Simulation summary

Calculations on Ca₈GeHf₃O₁₆ (P2₁/m, No. 11) with r2SCAN yield a cell volume per atom of 13 A^3/atom.
With r2SCAN+rVV10, we obtain for Au₂F₈Sr (P2/c, No. 13) a cell volume per atom of 15 A^3/atom.
With r2SCAN, we obtain for LiCu3Si (Cmcm) a cell volume per atom of 12 A^3/atom.
Calculations on Ba₇F₄₈Ir₈Ni (P1, No. 1) with r2SCAN yield a cell volume per atom of 14 A^3/atom.
With r2SCAN, we obtain for Pd2PtGa (P4/mbm) a cell volume per atom of 15 A^3/atom.
Calculations on Ac₃Cu₄Si₄ (Immm, No. 71) with r2SCAN yield a cell volume per atom of 21 A^3/atom.
Calculations on CoNaNiO₄ (P2/m, No. 10) (NM calculation) with r2SCAN+U+rVV10 yield a cell volume per atom of 10 A^3/atom.
With r2SCAN, we obtain for AlLu₃N (Pm3̄m, No. 221) a cell volume per atom of 20 A^3/atom.
With r2SCAN, we obtain for N₁₂Na₃W₇ (P3̄1m, No. 162) a cell volume per atom of 11 A^3/atom.
With r2SCAN+U, we obtain for Ba₁₆Mo₈O₄₈PdY₇ (I4/mmm, No. 139) a cell volume per atom of 15 A^3/atom.
Calculations on Al₂CoNi (Fm3̄m, No. 225) with r2SCAN yield a cell volume per atom of 12 A^3/atom.
With r2SCAN, we obtain for HRu₈Si₆Zn₂ (Pm, No. 6) (NM calculation) a cell volume per atom of 12 A^3/atom.
With r2SCAN, we obtain for Ag₂Al₂O₅ (C2/m, No. 12) a cell volume per atom of 12 A^3/atom.
With r2SCAN+rVV10, we obtain for AlRbSi (P4/nmm, No. 129) a cell volume per atom of 26 A^3/atom.
With r2SCAN, we obtain for GdNaRu₃Si₃ (P4/nmm, No. 129) a cell volume per atom of 18 A^3/atom.
With r2SCAN, we obtain for CPtTa₂ (P6₃/mmc, No. 194) a cell volume per atom of 14 A^3/atom.